DFT results

According to r2SCAN+rVV10, the ligand transfer F* + Hacac → acac* + HF, which hands acac to a top Hf atom (originally bonded to 6 F) on HfF4 surface with (100) orientation (lateral cell area of 1.52 nm²) has a Bader charge of the reacting Hf atom at the transition state of 2.92 e, a Bader charge of the reacting F atom at the transition state of -0.72 e and a Bader charge of the reacting H atom at the transition state of 0.69 e.
At the r2SCAN+rVV10 level, the reaction GaMe3 → GaMe2* + Me* (GaMe3 = trimethylgallium) on amorphous HfO2 with 6.7 OH per nm² (1.19 nm² cell) (remark: one patch of a glass that a learned potential made) shows a Bader charge of the reacting Hf atom at the transition state of 2.67 e, a Bader charge of the reacting O atom at the transition state of -1.31 e, a Bader charge of the reacting Ga atom at the transition state of 1.49 e and a Bader charge of the reacting C atom at the transition state of -0.54 e.
At the r2SCAN+rVV10 level, the reaction HfCl4 → HfCl3* + Cl* at a full inhibitor layer of hexanethiol (bound by HexSH → C6H13S* + ½ H2; 6.1 per nm²) on clean W(110) (lateral cell area: 1.48 nm²) (remark: the inhibitors move aside, over an unknown barrier) shows a Bader charge of the reacting Hf atom at the transition state of 2.08 e and a Bader charge of the reacting Cl atom at the transition state of -0.65 e.
At the r2SCAN+rVV10 level, the reaction N-Hf(C5H5)(NMe2)2* + NH3 → N-Hf(C5H5)(NH2)(NMe2)* + HNMe2 (co-reactant's ligand exchange; following N-H* + HfCp(NMe2)3 → N-Hf(C5H5)(NMe2)2* + HNMe2; the grafted Hf is bonded to one NH of the surface) on β-Si3N4(0001) with 6.0 NH2 and 6.0 NH per nm² (1.50 nm² cell) shows a Bader charge of the reacting Hf atom at the transition state of 2.42 e and a Bader charge of the reacting H atom at the transition state of 0.49 e.